an O vacancy near the interface of amorphous HfO2 on amorphous InGa3Zn2O8, 2.5 Å into the amorphous InGa3Zn2O8 from interface 1, at a site bonded to 2 Ga + 1 In by r2SCAN meta-GGA (remark: one site in one model; a metastable level in HSE06; the glass itself may hold the carrier; not converged with the cell's size; the same calculation in HSE06 missed its lab check) -> transition level above valence band of amorphous InGa3Zn2O8 (+1/0) 1.44 eV
an O vacancy with added S near the interface of amorphous Al2O3 on amorphous InGa3Zn2O8, 0.3 Å into the amorphous InGa3Zn2O8 from interface 1 by HSE06 hybrid DFT (remark: one site in one model; includes a wider rearrangement of the stack; this method missed its lab check) -> transition level above valence band of amorphous InGa3Zn2O8 (+2/0) 1.73 eV